Within HSE06 on r²SCAN geometries, an In atom (neighbours O at 2.06, 2.06, 2.13, 2.15 and 2.46 Å; nearest metal Zn at 2.77 Å; 2.12 Å from the defect) at an O vacancy (charge +1; the missing O was bonded to 3 In and 1 Zn; nearest metals Zn at 1.8 Å, In at 2.1 Å, In at 2.1 Å, In at 2.9 Å and In at 3.1 Å) in amorphous In-Zn-O with In:Zn = 1:1 (remark: a learned potential made the glass; it may ionize in a larger cell; this form is never the stable one in HSE06) is found to have a Ns↑ − Ns↓ in the atom's PAW sphere of -0.001 electrons, a p contribution to the atom's net spin in its projector augmented-wave (PAW) sphere of 0.003 electrons and a l = 2 spin population in the atom's PAW augmentation sphere of 0.007 electrons.
One impact of a neutral 4 eV Xe atom on bare Pt(111) (incident at 45° from the normal, on a line that passes 1.17 Å from Pt at the top and 1.94 Å from Pt at the top, slab at 0 K, depths below the host's highest atom, negative above it) was studied in r²SCAN molecular dynamics (remark: one trajectory, not a mean), where its potential energy change at 1.3 fs equals -0.07 eV, its potential energy change at 27.2 fs equals -0.10 eV, its potential energy change at 53.6 fs equals -0.11 eV, its potential energy change at 80.2 fs equals 0.03 eV, its potential energy change at 107.7 fs equals 0.48 eV and its potential energy change at 137.3 fs equals 1.53 eV.